La4RuCu2Au (Pmm2)
functional: GGA-PBEsol
aggregate compressional wave velocity V_P: 3.219 km/s
polycrystalline shear wave velocity: 1.430 km/s
Debye temperature Θ_D from the average sound velocity: 165.7 K